Calculated properties

| Compound | Symmetry | Theory | Remark | ΔE (vs. R3̄m phase) [meV per atom] |
|---|---|---|---|---|
| trigonal boron monoselenide | P3̄m1 | HSE06 hybrid DFT | doubtful: it includes the strain energy of another functional's geometry | 0.13 |